When Te3SeO8 (Ama2) is calculated with r2SCAN+D3(BJ), the max. Γ phonon freq. (computed cell) is 858.6 cm⁻¹. When orthorhombic CsKTlTaSe4 (I222) is calculated with mTASK (remark: doubtful), the directional harmonic mean hole mass ⟨1/mh*⟩⁻¹ is 1.581 m_0.